Calculated properties

| compound | space group | case | method | remark | shortest Mg–C separation, defect charge +4 [Å] | Mg dopant offset from the lattice site at q = +4 [Å] | shortest Mg–C separation, defect charge +3 [Å] | Mg dopant offset from the lattice site at q = +3 [Å] | shortest Mg–C separation, defect charge +1 [Å] | Mg dopant offset from the lattice site at q = +1 [Å] |
|---|---|---|---|---|---|---|---|---|---|---|
| 3C-SiC | F-43m | Mg on C's site | DFT-HSE06 | this charge state isn't settled | 2.13 | 1.30 | 2.14 | 1.28 | 2.14 | 1.27 |